Simulation summary

hexagonal tungsten disilicide, Sr_W center, 1 in 9 | DFT-PBEsol | substitutional energy: 4.3 eV
Th2S3-type titanium(III) oxide, Pb_Ti center (site 2 of 2), 1 in 16 | DFT-r2SCAN | substitutional energy: 8.1 eV
trigonal Ba3 Na1 O9 Ta2 (P-3m1, trigonal), N_O center (next to 2 Ta), 1 in 18 | SevenNet-l3i5 (machine-learned potential) | substitutional energy: 4.9 eV
tetragonal Co2 Fe2 Ni7 Pt1 (P4/mmm, tetragonal), Ag_Pt center, 1 in 4 | DFT-PBEsol | substitutional energy: 0.9 eV
tetragonal Ga2 Ge3 N8 Zn3 (P-4, tetragonal), As_N center (next to 1 Ga, 2 Ge and 1 Zn), 1 in 16 | TM (remark: doubtful: it includes the strain energy of another functional's geometry) | substitutional energy: 2.7 eV
YAG garnet, Zr_Y center, 1 in 12 | SevenNet-0 (machine-learned potential) | substitutional energy: 1.1 eV
orthorhombic O5 Ta1 V1 (Pnma, orthorhombic), Zn_V center, 1 in 4 | MS-B86bl (remark: doubtful: it includes the strain energy of another functional's geometry) | substitutional energy: 9.3 eV
tetragonal Cs3 H5 Pt1 (P4/mbm, tetragonal), Li_Pt center, 1 in 4 | DFT-HSE06 (remark: doubtful: it includes the strain energy of another functional's geometry) | substitutional energy: 3.9 eV
rhombohedral ordered ZnS0.75Te0.25 (R3m, rhombohedral), Bi_Te center (site 2 of 2), 1 in 6 | DFT-HSE06 | substitutional energy: 2.0 eV
orthorhombic Cu2 Ge1 S2 Te1 (Imm2, orthorhombic), N_S center, 1 in 10 | PET-OMAD-S (machine-learned potential) | substitutional energy: 1.8 eV
Ni3Au3Te8 (R-3m), Bi substituting for Au (6-fold site), 1 in 6 | WC (remark: doubtful: it includes the strain energy of another functional's geometry) | substitutional energy: 0.0 eV
tetragonal Al2 Fe1 (P4/mmm, tetragonal), Ru_Fe center, 1 in 8 | DFT-PBEsol | substitutional energy: -0.4 eV
orthorhombic Ba1 Pd1 Sb2 Zn1 (Cmme, orthorhombic), P_Sb center (4-fold site), 1 in 12 | DFT-r2SCAN | substitutional energy: 0.3 eV
cubic Cl6 Nb1 Rb2 (Fm-3m, cubic), Te_Cl center, 1 in 24 | DFT-r2SCAN | substitutional energy: 1.9 eV
orthorhombic ordered Hf0.5Zr0.375Ti0.125 (Pmn21, orthorhombic), Nb_Zr center (site 1 of 2), 1 in 12 | DFT-r2SCAN | substitutional energy: 0.5 eV
monoclinic Al2 Ga2 Sr3 (C2/m, monoclinic), Tl_Al center, 1 in 8 | PET-MAD-S 1.6 (machine-learned potential) | substitutional energy: -0.1 eV
GeSb2Te4 (R3m), Zn substituting for Ge, 1 in 4 | DFT (LDA) (remark: doubtful: it includes the strain energy of another functional's geometry) | substitutional energy: 0.1 eV
trigonal Cr8 Ga1 Ta3 (P3m1, trigonal), Fe_Cr center (site 2 of 4), 1 in 24 | WC (remark: doubtful: it includes the strain energy of another functional's geometry) | substitutional energy: -0.4 eV
tetragonal Ga4 Ir1 Pd3 Y2 (P-4m2, tetragonal), Ag_Ir center, 1 in 4 | DFT (LDA) (remark: doubtful: it includes the strain energy of another functional's geometry) | substitutional energy: 0.9 eV
hexagonal In2 Pt3 (P63/mmc, hexagonal), Hg_In center (site 2 of 3), 1 in 16 | MACE-MPA-0 (machine-learned potential) | substitutional energy: 1.1 eV
orthorhombic chromium diarsenide (CrAs2) (Pnn2, orthorhombic), S_As center, 1 in 24 | DFT-HSE06 (remark: doubtful: it includes the strain energy of another functional's geometry) | substitutional energy: -0.7 eV
chalcopyrite silver aluminum telluride, Sn_Te center, 1 in 16 | DFT-HSE06 (remark: doubtful: it includes the strain energy of another functional's geometry) | substitutional energy: 2.5 eV
tetragonal Mn1 Nb1 Pd2 (P4/mmm, tetragonal), Mo_Nb center, 1 in 8 | OFR2 (remark: doubtful: it includes the strain energy of another functional's geometry) | substitutional energy: 1.1 eV
tetragonal Sn4 Ta1 Ti1 (I4/mcm, tetragonal), Nb_Ti center, 1 in 4 | PET-OMat-S (machine-learned potential) | substitutional energy: 0.6 eV